Simulation summary

DFT (PBEsol) run on non-crystalline Ru35Ti65, amorphized by a melt-quench cycle (remark: one sample is partly crystalline; a learned potential made the glass) finished: typical nearest Ru–Ru distance = 2.80 Å, typical Ru→Ti NN distance = 2.45 Å, typical nearest Ti–Ti distance = 2.74 Å
DFT (PBEsol) run on Al3Ru2 (I4/mmm), antisite mixing between the sublattices, LRO parameter η = 0.00 (η = 1 perfectly ordered, η = 0 random), spins initialized parallel (remark: the lattice partly rebuilt itself on relaxing; a cell changed shape, which a film might not allow; relaxed without spin) finished: typical nearest-neighbour Ru–Ru separation = 2.70 Å, typical shortest Ru–Al distance for each Ru atom = 2.50 Å, typical nearest-neighbour Al–Al separation = 2.63 Å